We ran ωB97M-V/SMD//B3LYP-D4 on the aqueous cleavage of the Si-H bond of Si(GeH3)(OH)2-H (a cluster model of SiGe) by HF2⁻ (3 further explicit waters, etchant at 1 mol/L, associative path) (remark: this method missed its lab check) and found that its free energy of the pre-reaction complex with respect to the isolated reactants at 25 °C is 11.3 kJ mol⁻¹, its Gibbs activation energy ΔG‡ of TS1 measured from the separate reactants (2 H transfers with formation of the Si-F bond, 25 °C) is 52.6 kJ mol⁻¹, its Gibbs energy of the addition intermediate at 25 °C measured from the isolated reactants is 23.0 kJ mol⁻¹, its free energy of the second transition state (Si–H bond breaking and hydrogen transfer) with respect to the isolated reactants at 25 °C is 54.2 kJ mol⁻¹ and its ΔG of the product complex vs. separated reactants (25 °C) is -85.3 kJ mol⁻¹.
When Si-N bond scission by aqueous H3PO4 in Si(NH2)F2-N(SiH3)2 (a model cluster for Si3N4) (associative pathway, 3 additional explicit waters, etchant concentration 1 mol/L) is calculated with ωB97M-V/SMD//B3LYP-D4 (remark: this method missed its lab check), the free energy of the pre-reaction complex with respect to the isolated reactants at 25 °C is 32.5 kJ mol⁻¹, the G(TS1) − G(separated reactants) for Si–O bond formation with H transfer at 25 °C is 37.8 kJ mol⁻¹, the relative free energy ΔG of the adduct IM1 at 25 °C (separated reactants taken as zero) is 28.1 kJ mol⁻¹, the relative Gibbs energy of the adduct INT2 (25 °C, separated reactants as zero) is -18.4 kJ mol⁻¹, the Gibbs free energy of TS3 (Si-O bond formation) relative to the separated reactants at 25 °C is -14.2 kJ mol⁻¹ and the Gibbs energy ΔG at 25 °C of the third intermediate (an adduct) referenced to infinitely separated reactants is -25.3 kJ mol⁻¹.
When the aqueous cleavage of the Ga-O bond of Ga(OH)2(H2O)-OSn(OH)3 (a cluster model of an oxide of In, Ga, Zn or Sn, such as IGZO or ITO) by water (extra explicit H2O: 3, medium: pure water, reaction: hydrolysis) is calculated with PBE0-D3(BJ)/SMD//B3LYP-D4 (remark: this method missed its lab check; includes the metal's uptake of water; the metal may hold too few waters; forms with a further bridge, which can be much lower, were left out), the free energy of the pre-reaction complex with respect to the isolated reactants at 25 °C is -36.9 kJ mol⁻¹, the ΔGTS relative to the free reactants for Ga–O bond scission at 25 °C is -11.1 kJ mol⁻¹ and the ΔG of the product complex vs. separated reactants (25 °C) is -39.5 kJ mol⁻¹.
We ran r2SCAN-D4/SMD//B3LYP-D4 on Zr–O bond cleavage in Zr(OH)3-OZr(OH)3 (a cluster model of ZrO2) by HF in aqueous solution (3 additional explicit water molecules, 1 M etchant, pathway in which the metal first binds the incoming group) (remark: this method missed its lab check; includes the metal's uptake of water; the metal may hold too few waters; forms with a further bridge, which can be much lower, were left out) and found that its free energy of the pre-reaction complex with respect to the isolated reactants at 25 °C is -66.3 kJ mol⁻¹, its activation free energy from the separated reactants to the first transition state (Zr–F bond formation) at 25 °C is -50.2 kJ mol⁻¹, its intermediate free energy referenced to the free reactants (bond not yet broken, entering group other than water bonded to the metal, 25 °C) is -116.4 kJ mol⁻¹, its Gibbs energy of the Zr–O cleavage transition state (TS2) at 25 °C measured from the reactants at infinite separation is -68.9 kJ mol⁻¹ and its ΔG of the product complex vs. separated reactants (25 °C) is -86.7 kJ mol⁻¹.
When the cleavage of the Si–Ge bond by aqueous HF2⁻ in the SiH2(OH)-Ge(GeH3)3 cluster model of SiGe (associative pathway, 3 additional explicit waters, etchant concentration 1 mol/L) is calculated with LC-ωPBE-D3(BJ)/SMD//B3LYP-D4 (remark: this method missed its lab check), the free energy of the pre-reaction complex with respect to the isolated reactants at 25 °C is 23.2 kJ mol⁻¹, the Gibbs activation energy ΔG‡ of TS1 measured from the separate reactants (2 H transfers with formation of the Si-F bond, 25 °C) is 52.3 kJ mol⁻¹, the relative free energy ΔG of the adduct IM1 at 25 °C (separated reactants taken as zero) is 36.9 kJ mol⁻¹, the free energy of intermediate 2, with the bond cleaved and a new group on the centre, relative to the isolated reactants at 25 °C is 38.1 kJ mol⁻¹, the ΔG(TS3, H transfer) vs. separated reactants at 25 °C is 33.6 kJ mol⁻¹ and the ΔG of the product complex vs. separated reactants (25 °C) is -68.7 kJ mol⁻¹.
When the cleavage of the Si–O bond by aqueous OH⁻ in the Si(OSiH3)(OH)2-OSiH3 cluster model of SiO2 (associative pathway, 3 additional explicit waters, etchant concentration 1 mol/L) is calculated with ωB97M-V/C-PCM//B3LYP-D4 (remark: this method missed its lab check), the free energy of the pre-reaction complex with respect to the isolated reactants at 25 °C is -17.4 kJ mol⁻¹, the G(TS1) − G(separated reactants) for Si–O bond formation with H transfer at 25 °C is 34.5 kJ mol⁻¹, the Gibbs energy of the addition intermediate at 25 °C measured from the isolated reactants is -3.8 kJ mol⁻¹, the Gibbs energy of the Si–O cleavage transition state (TS2) at 25 °C measured from the reactants at infinite separation is 23.3 kJ mol⁻¹ and the ΔG of the product complex vs. separated reactants (25 °C) is -21.9 kJ mol⁻¹.
We ran PBE0-D3(BJ)/SMD//B3LYP-D4 on the aqueous cleavage of the Si-O bond of Si(OH)3-OAs(OH)2 (a cluster model of arsenic-doped oxide) by water (helped by H3PO4) (associative pathway, 3 additional explicit waters, etchant concentration 1 mol/L) (remark: this method missed its lab check) and found that its free energy of the pre-reaction complex with respect to the isolated reactants at 25 °C is 13.9 kJ mol⁻¹, its relative free energy ΔG of the adduct IM1 at 25 °C (separated reactants taken as zero) is 53.9 kJ mol⁻¹, its G(TS2) − G(separated reactants) for H transfer at 25 °C is 66.8 kJ mol⁻¹, its relative Gibbs energy of the adduct INT2 (25 °C, separated reactants as zero) is 68.1 kJ mol⁻¹, its Gibbs free energy at 25 °C of the 3rd activated complex (Si-O bond scission plus 2 hydrogen transfers) minus that of the isolated reactants is 68.4 kJ mol⁻¹ and its ΔG of the product complex vs. separated reactants (25 °C) is 14.2 kJ mol⁻¹.
We ran DLPNO-CCSD(T)/CBS//B3LYP-D4 plus ωB97M-V/SMD solvation on aqueous Al-N scission with the HF/H3O⁺ pair as the etchant (Al(OH)2(H2O)-NHAl(OH)2(H2O) cluster for AlN) (reactants plus 3 explicit H2O, preformed etchant complex conc. 1 M, incoming group attaches to the metal first) (remark: this method missed its lab check; includes the metal's uptake of water; the metal may hold too few waters; forms with a further bridge, which can be much lower, were left out) and found that its free energy of the pre-reaction complex with respect to the isolated reactants at 25 °C is -72.5 kJ mol⁻¹, its G(TS1) − G(separated reactants) for Al–F bond formation with H transfer at 25 °C is -11.0 kJ mol⁻¹, its intermediate free energy referenced to the free reactants (bond not yet broken, entering group other than water bonded to the metal, 25 °C) is -106.5 kJ mol⁻¹, its Gibbs energy of the Al–N cleavage/H-transfer transition state TS2 at 25 °C relative to the reactants at infinite separation is -30.0 kJ mol⁻¹ and its ΔG of the product complex vs. separated reactants (25 °C) is -132.7 kJ mol⁻¹.
We ran ωB97M-V/SMD//B3LYP-D4 on the aqueous cleavage of the Hf-O bond of Hf(OH)3-OAl(OH)2(H2O) (a cluster model of doped or mixed HfO2) by HF with H3O⁺ (reactants plus 3 explicit H2O, preformed etchant complex conc. 1 M, incoming group attaches to the metal first) (remark: this method missed its lab check; includes the metal's uptake of water; the metal may hold too few waters; forms with a further bridge, which can be much lower, were left out) and found that its free energy of the pre-reaction complex with respect to the isolated reactants at 25 °C is -111.7 kJ mol⁻¹, its activation free energy from the separated reactants to the first transition state (Hf–F bond formation) at 25 °C is -70.7 kJ mol⁻¹, its intermediate free energy referenced to the free reactants (bond not yet broken, entering group other than water bonded to the metal, 25 °C) is -151.1 kJ mol⁻¹, its Gibbs energy of the Hf–O cleavage transition state (TS2) at 25 °C measured from the reactants at infinite separation is -112.7 kJ mol⁻¹ and its ΔG of the product complex vs. separated reactants (25 °C) is -142.1 kJ mol⁻¹.
We ran LC-ωPBE-D3(BJ)/SMD//B3LYP-D4 on Ga–As bond cleavage in Ga(OH)2(H2O)-AsH2 (a cluster model of GaAs) by H3PO4 in aqueous solution (2 additional explicit water molecules, 1 M etchant, pathway in which the metal first binds the incoming group) (remark: this method missed its lab check; includes the metal's uptake of water; the metal may hold too few waters) and found that its free energy of the pre-reaction complex with respect to the isolated reactants at 25 °C is -24.2 kJ mol⁻¹, its activation free energy from the separated reactants to the first transition state (Ga–O bond formation) at 25 °C is 15.1 kJ mol⁻¹, its ΔG of the first intermediate (bond unbroken, new non-aqua ligand on the metal) vs. separated reactants at 25 °C is -33.5 kJ mol⁻¹, its relative Gibbs energy of TS2 (2 H transfers, 25 °C, separated reactants = 0) is 16.6 kJ mol⁻¹, its G(INT2) − G(separated reactants) at 25 °C (bond intact, new non-aqua ligand on the metal) is -27.5 kJ mol⁻¹ and its ΔG of the product complex vs. separated reactants (25 °C) is -20.4 kJ mol⁻¹.
When the aqueous reaction Si(OH)2F-NHSiH3 + F⁻ (Si–N cleavage, SiN_x cluster model) (associative pathway, 3 additional explicit waters, etchant concentration 1 mol/L) is calculated with r2SCAN-D4/SMD//B3LYP-D4 (remark: this method missed its lab check), the free energy of the pre-reaction complex with respect to the isolated reactants at 25 °C is 1.5 kJ mol⁻¹, the activation free energy from the separated reactants to the first transition state (Si–F bond formation) at 25 °C is 17.0 kJ mol⁻¹, the relative free energy ΔG of the adduct IM1 at 25 °C (separated reactants taken as zero) is -4.3 kJ mol⁻¹, the G(TS2) − G(separated reactants) for H transfer at 25 °C is 40.7 kJ mol⁻¹, the relative Gibbs energy of the adduct INT2 (25 °C, separated reactants as zero) is 37.2 kJ mol⁻¹ and the Gibbs energy ΔG at 25 °C of the third intermediate (an adduct) referenced to infinitely separated reactants is 23.0 kJ mol⁻¹.
When F⁻-induced Si–O bond scission in the SiO2 model cluster Si(OH)3-OSi(OSiH3)3 in water (associative pathway, 3 additional explicit waters, etchant concentration 1 mol/L) is calculated with ωB97M-V/C-PCM//B3LYP-D4 (remark: this method missed its lab check), the free energy of the pre-reaction complex with respect to the isolated reactants at 25 °C is 0.0 kJ mol⁻¹, the activation free energy from the separated reactants to the first transition state (Si–F bond formation) at 25 °C is 30.2 kJ mol⁻¹, the Gibbs energy of the addition intermediate at 25 °C measured from the isolated reactants is 2.1 kJ mol⁻¹, the Gibbs energy of the Si–O cleavage transition state (TS2) at 25 °C measured from the reactants at infinite separation is 40.4 kJ mol⁻¹ and the ΔG of the product complex vs. separated reactants (25 °C) is 26.7 kJ mol⁻¹.
We ran r2SCAN-D4/SMD//B3LYP-D4 on Si–N bond cleavage in Si(CH2SiH3)(OH)2-NHSiH3 (a cluster model of SiCN) by H3PO4 in aqueous solution (associative pathway, 3 additional explicit waters, etchant concentration 1 mol/L) (remark: this method missed its lab check) and found that its free energy of the pre-reaction complex with respect to the isolated reactants at 25 °C is 10.8 kJ mol⁻¹, its activation free energy from the separated reactants to the first transition state (Si–O bond formation) at 25 °C is 35.6 kJ mol⁻¹, its Gibbs energy of the addition intermediate at 25 °C measured from the isolated reactants is 12.5 kJ mol⁻¹, its Gibbs energy of the Si–N cleavage transition state (TS2) at 25 °C measured from the reactants at infinite separation is 11.5 kJ mol⁻¹ and its ΔG of the product complex vs. separated reactants (25 °C) is -45.8 kJ mol⁻¹.
We ran LC-ωPBE-D3(BJ)/SMD//B3LYP-D4 on aqueous In-O scission with the HF/H3O⁺ pair as the etchant (In(OH)2(H2O)-OIn(OH)2(H2O) cluster for In2O3) (reactants plus 3 explicit H2O, preformed etchant complex conc. 1 M, incoming group attaches to the metal first) (remark: this method missed its lab check; includes the metal's uptake of water; the metal may hold too few waters; forms with a further bridge, which can be much lower, were left out) and found that its free energy of the pre-reaction complex with respect to the isolated reactants at 25 °C is -127.6 kJ mol⁻¹, its activation free energy from the separated reactants to the first transition state (In–F bond formation) at 25 °C is -83.5 kJ mol⁻¹, its intermediate free energy referenced to the free reactants (bond not yet broken, entering group other than water bonded to the metal, 25 °C) is -125.1 kJ mol⁻¹, its Gibbs energy of the In–O cleavage/H-transfer transition state TS2 at 25 °C relative to the reactants at infinite separation is -65.5 kJ mol⁻¹ and its ΔG of the product complex vs. separated reactants (25 °C) is -82.6 kJ mol⁻¹.
When the breaking of the Si–H bond in SiH3-H by aqueous OH⁻ (associative pathway, 3 additional explicit waters, etchant concentration 1 mol/L) is calculated with DLPNO-CCSD(T)/CBS//B3LYP-D4 plus ωB97M-V/SMD solvation (remark: this method missed its lab check), the free energy of the pre-reaction complex with respect to the isolated reactants at 25 °C is 28.5 kJ mol⁻¹, the activation free energy from the separated reactants to the first transition state (Si–O bond formation) at 25 °C is 55.4 kJ mol⁻¹, the relative free energy ΔG of the adduct IM1 at 25 °C (separated reactants taken as zero) is 39.7 kJ mol⁻¹, the Gibbs energy of the Si–H cleavage transition state (TS2) at 25 °C measured from the reactants at infinite separation is 73.6 kJ mol⁻¹, the free energy of intermediate 2, with the bond cleaved and a new group on the centre, relative to the isolated reactants at 25 °C is 50.3 kJ mol⁻¹ and the ΔG(TS3, H transfer) vs. separated reactants at 25 °C is 54.6 kJ mol⁻¹.
When the cleavage of the Ge–Si bond by aqueous OH⁻ in the GeHF2-SiH3 cluster model of SiGe (associative pathway, 3 additional explicit waters, etchant concentration 1 mol/L) is calculated with PBE0-D3(BJ)/SMD//B3LYP-D4 (remark: this method missed its lab check), the free energy of the pre-reaction complex with respect to the isolated reactants at 25 °C is 34.3 kJ mol⁻¹, the relative free energy ΔG of the adduct IM1 at 25 °C (separated reactants taken as zero) is -42.0 kJ mol⁻¹, the free energy of intermediate 2, with the bond cleaved and a new group on the centre, relative to the isolated reactants at 25 °C is 79.0 kJ mol⁻¹ and the ΔG of the product complex vs. separated reactants (25 °C) is -61.6 kJ mol⁻¹.